[r2SCAN+rVV10] alpha-cristobalite SiO₂ (101) surface carrying 4.9 × 10¹⁴ single silanols/cm², gain peak (mostly the antisymmetric N-C stretch of CH2 bonded to C and N; the lower in wavenumber of 2 such) in the infrared difference spectrum (after less before, reacting groups only, field normal to the surface, 20 cm-1 line width) of the step O-H* + Hf(NEt2)4 → O-Hf(NEt2)3* + HNEt2, cell area 1.6 nm² (remark: not checked against measurements; the product may have lower forms): gain in integrated IR intensity per cell, taken as that of one line of matching height = 19 km/mol